Computed values

## amorphous In-Ga oxide (In:Ga = 1:5), O atom (bonded to 1 In and 2 Ga; 2.85 Å from the defect) (the higher in coupling of 2 such) at an O vacancy holding two H (charge +2; as one H on metal and a hydroxyl; the missing O was bonded to 3 Ga; nearest metals Ga at 1.9 Å, Ga at 1.9 Å, Ga at 3.1 Å, Ga at 3.8 Å and Ga at 3.9 Å)
r²SCAN results
remark: such values missed their lab check; a learned potential made the glass
¹⁷O NMR quadrupolar coupling parameter C_Q: 7.00 MHz
η (EFG): 0.57

## a-InGaO (In:Ga = 2:1), O atom (bonded to 2 In and 1 Ga; to 3 In and 1 Ga without the defect; 2.78 Å from the defect) at an O vacancy with one H 2.6 Å away (charge -1; as H on metal; the missing O was bonded to 3 In and 1 Ga; the metals nearest to the vacant site are In at 1.7 Å, Ga at 2.2 Å, In at 2.2 Å, Ga at 2.5 Å and Ga at 3.5 Å)
LAK on r2SCAN geometries results
remark: such values missed their lab check; a learned potential made the glass; metals trap two of the electrons, and in HSE06 such forms are almost never as stable as charge +1
¹⁷O NMR quadrupolar coupling parameter C_Q: 4.12 MHz

## amorphous oxide with a metal composition of In:Ga:Zn = 3:2:1, O atom (bonded to 1 In and 2 Ga; 3.01 Å from the defect) at an O vacancy (charge 0; the missing O was bonded to 1 In, 2 Ga and 1 Zn; nearest metals In at 1.6 Å, Ga at 1.6 Å, Ga at 2.7 Å, Zn at 3.1 Å and Ga at 3.2 Å)
HSE06 on r2SCAN geometries results
remark: such values missed their lab check; a learned potential made the glass; the structure isn't a minimum in HSE06
¹⁷O NMR quadrupolar coupling parameter C_Q: -3.67 MHz

## amorphous oxide with a metal composition of In:Ga:Zn = 1:4:1, O atom (bonded to 3 Ga; 3.36 Å from the defect) at interstitial H (charge +1; as a hydroxyl; nearest metals Zn at 2.5 Å, Ga at 2.5 Å, Ga at 2.6 Å, Zn at 2.6 Å and Ga at 2.7 Å)
r²SCAN results
remark: such values missed their lab check; a learned potential made the glass
¹⁷O NMR quadrupolar coupling parameter C_Q: 5.92 MHz
η (EFG): 0.34